| Crystal | Case | Method | Remark | Initial-state O 1s binding-energy shift (relative to its element's mean in the defect-free film) [eV] | Initial-state O 1s binding-energy shift (relative to the same atom without the defect) [eV] |
|---|---|---|---|---|---|
| amorphous InGaZnO4 cooled from the melt at 270 K/ps | O atom (bonded to 1 In and 2 Ga; 3.26 Å from the defect) at an O vacancy (charge +2; the missing O was bonded to 3 In and 1 Ga; nearest metals In at 2.0 Å, In at 2.2 Å, Ga at 2.8 Å, In at 2.8 Å and In at 3.5 Å) | r²SCAN | not checked against measurements; a learned potential made the glass; the structure isn't a minimum in HSE06; includes a lasting rearrangement of the glass; without the cell's charged background, about 0.2 eV higher per unit of positive charge; with the core hole its sign may differ | 0.04 | -0.23 |